Calculated properties

formula & space group & system & method & remark & result \\
\hline
orthorhombic zirconium copper silicide (Zr$_2$CuSi$_4$) & Cmcm & (001) surface plane, 9.2-Å-thick slab & r2SCAN+D3(BJ)-ATM & - & electronic density of states near the Fermi level (within about 0.2 eV) 0.431 states/eV per atom \\
orthorhombic Fe$_2$LaPN(100) slab & Cmcm & 5.6-Å-thick slab & r2SCAN meta-GGA & - & electronic density of states near the Fermi level (within about 0.2 eV) 0.877 states/eV per atom \\
orthorhombic tantalum vanadium germanide (TaVGe) & Pnma & (010) surface plane, 6.8-Å-thick slab & HSE06 hybrid DFT & - & electronic density of states near the Fermi level (within about 0.2 eV) 0.433 states/eV per atom \\
tetragonal MoRu$_3$Al$_2$ intermetallic & P4/mmm & (110) surface plane, 8.4-Å-thick slab & DFT-LDA & - & electronic density of states near the Fermi level (within about 0.2 eV) 0.694 states/eV per atom \\
platinum & - & film with its surfaces parallel to the (10$\bar{1}$0) planes, about 10 Å thick, with silver in place of the outermost platinum & HSE06 hybrid DFT & - & electronic density of states near the Fermi level (within about 0.2 eV) 0.393 states/eV per atom \\
orthorhombic AuAl intermetallic & Pnma & (010) surface plane, 3.5-Å-thick slab & r2SCAN+SOC & doubtful & electronic density of states near the Fermi level (within about 0.2 eV) 0.381 states/eV per atom \\
tetragonal scandium ruthenium silicide (Sc$_4$Ru$_3$Si) & P4/mmm & (110) surface plane, 9.1-Å-thick slab & r2SCAN meta-GGA & - & electronic density of states near the Fermi level (within about 0.2 eV) 0.755 states/eV per atom \\
Pt$_5$In intermetallic & - & film with its surfaces parallel to the (010) planes, ~8 Å thick ({110} of the parent cubic lattice), outermost Pt replaced by Au & HSE06 hybrid DFT & - & electronic density of states near the Fermi level (within about 0.2 eV) 0.462 states/eV per atom \\
BaCaSb & P4/nmm & - & HSE12s & - & electronic density of states near the Fermi level (within about 0.2 eV) 1.493 states/eV per atom \\
FePt2 & P-62m & (10-10) surface, 6.4 Å film & r2SCAN+rVV10 & - & electronic density of states near the Fermi level (within about 0.2 eV) 0.728 states/eV per atom; degree of spin polarisation around E$_F$ -55.27 %; highest spin magnetic moment among all atomic sites 3.479 μB \\
rhombohedral Pt$_3$Zn$_2$ intermetallic & R$\bar{3}$m & (10$\bar{1}$1) surface plane, 9.7-Å-thick slab & GGA-PBEsol & - & electronic density of states near the Fermi level (within about 0.2 eV) 0.611 states/eV per atom \\
tetragonal NbRhAu intermetallic & I4mm & (100) surface plane, 8.4-Å-thick slab & GGA-PBEsol & - & electronic density of states near the Fermi level (within about 0.2 eV) 0.898 states/eV per atom \\
tetragonal NbTi$_4$CN$_4$(001) slab & I4/mmm & 10.6-Å-thick slab & GGA-PBEsol & - & electronic density of states near the Fermi level (within about 0.2 eV) 0.425 states/eV per atom \\
tetragonal MgHfZn intermetallic & P4/nmm & (100) surface plane, 8.0-Å-thick slab & r2SCAN meta-GGA & - & electronic density of states near the Fermi level (within about 0.2 eV) 0.595 states/eV per atom \\
tetragonal lanthanum palladium silicide (LaPdSi) & I4$_1$md & - & GGA-PBEsol & - & electronic density of states near the Fermi level (within about 0.2 eV) 0.607 states/eV per atom; G$_H$ 30.97 GPa; Hill Young's modulus E$_H$ 84.46 GPa; second-order elastic constant C$_{11}$ 142.1 GPa; second-order elastic constant C$_{12}$ 74.74 GPa; second-order elastic constant C$_{13}$ 83.97 GPa \\
LaScAgGa intermetallic & - & film with its surfaces parallel to the (110) planes, about 13 Å thick, with aluminum in place of the outermost gallium & r2SCAN meta-GGA & - & electronic density of states near the Fermi level (within about 0.2 eV) 0.794 states/eV per atom \\